Computed values

formula & symmetry & theory & lowest optical phonon at the zone centre (negative if imaginary) [cm⁻¹] \\
\hline
Mg$_2$CdZn$_2$Te$_5$ & Imm2 & MACE-MPA-0 (machine-learned potential) & 31.11 \\